Simulation summary

Mn₅Ga₂Al intermetallic (space group I4/mmm)
functional: DFT (r2SCAN)
energy of the cheapest swap of two unlike atoms: -0.12 eV

DyPdAuSi₂ (dysprosium palladium gold silicide) (space group I4̄m2)
functional: DFT (r2SCAN)
energy of the cheapest swap of two unlike atoms: 0.01 eV

BiInTe (bismuth indium telluride) (space group Pnma)
functional: DFT (r2SCAN)
energy of the cheapest swap of two unlike atoms: 0.65 eV

MgBeSi₂P₄ (space group I4̄2m), elements: metals
functional: r2SCAN+rVV10
energy of the cheapest swap of two unlike atoms: 0.31 eV

Ga2SnTe (space group I-42d)
functional: r2SCAN+rVV10
energy of the cheapest swap of two unlike atoms: 0.43 eV

ScTe₂ (scandium telluride) (space group Immm)
functional: r2SCAN+rVV10
energy of the cheapest swap of two unlike atoms: 1.86 eV

Hf₃MnN (hafnium manganese nitride) (space group Cmcm)
functional: DFT (r2SCAN)
energy of the cheapest swap of two unlike atoms: 2.23 eV

Co₂Ga intermetallic (space group Pnma)
functional: DFT (r2SCAN)
energy of the cheapest swap of two unlike atoms: 0.60 eV

ScFeGe (scandium iron germanide) (space group P6̄2m)
functional: DFT (r2SCAN)
energy of the cheapest swap of two unlike atoms: 1.87 eV

CsCl-type RhIn, elements: metals
functional: DFT (r2SCAN)
energy of the cheapest swap of two unlike atoms: 3.42 eV

Ba₂InSbTe₅ (space group Pnma)
functional: DFT (r2SCAN)
energy of the cheapest swap of two unlike atoms: 0.92 eV

Sc₂SiTe (space group R3̄m)
functional: r2SCAN+rVV10
energy of the cheapest swap of two unlike atoms: 0.71 eV

Ni2MnGa (space group I4/mmm)
functional: r2SCAN+rVV10
energy of the cheapest swap of two unlike atoms: 0.73 eV

CuBe2GaSe4 (space group I-4), elements: metals
functional: r2SCAN+rVV10
energy of the cheapest swap of two unlike atoms: 0.33 eV

MgTiPt2 (space group P4/mmm)
functional: DFT (r2SCAN)
energy of the cheapest swap of two unlike atoms: 0.64 eV

Laves phase U₂Fe₃Ge
functional: DFT (r2SCAN)
energy of the cheapest swap of two unlike atoms: 0.83 eV